Calculated properties

[RPBE] HCHO adsorbed on bare cubic TaN(100), distorted, coverage 0.65 per nm², intact (remark: the thin slab distorts; the surface is metastable, as it has a lower form): shortest O_ads–Ta_surf bond distance = 1.93 Å
[rev-vdW-DF2] adsorbed methanol on the bare (110) surface of tantalum, coverage 0.81 per nm², intact (remark: at best metastable, as a reacted form is lower in r2SCAN+rVV10): shortest O_ads–Ta_surf bond distance = 2.40 Å